compound	space group	system	theory	result
wurtz-stannite Ag2CdSiS4	-	(010) facet	band alignment in G0W0 (on r²SCAN's bands)	ionisation energy by G0W0 6.56 eV; electron affinity by G0W0 at the most stable face 4.16 eV
Sr3In2P4	Pnnm, No. 58	(001) facet, atoms: as cut	band alignment in G0W0 (on r²SCAN's bands)	ionisation energy by G0W0 4.62 eV; electron affinity by G0W0 3.09 eV
CdAlSbTe	R3m, No. 160	(11-20) facet	band alignment in G0W0 (on r²SCAN's bands)	ionisation energy by G0W0 5.90 eV; electron affinity by G0W0 4.03 eV; margin for making hydrogen at pH 7 by G0W0 -0.01 eV; margin for making oxygen at pH 7 by G0W0 0.65 eV; limiting margin for splitting neutral water by G0W0 at the most stable face -0.01 eV
Pb3Bi2Te6	R-3m, No. 166	(0001) facet	band alignment in G0W0 (on r²SCAN's bands)	ionisation energy by G0W0 5.71 eV; electron affinity by G0W0 at the most stable face 4.62 eV
La6WO12	R-3, No. 148	(0001) facet	band alignment in G0W0 (on r²SCAN's bands)	ionisation energy by G0W0 6.77 eV; electron affinity by G0W0 1.76 eV; margin for making hydrogen at pH 7 by G0W0 2.26 eV; margin for making oxygen at pH 7 by G0W0 1.52 eV; limiting margin for splitting neutral water by G0W0 at the most stable face 1.52 eV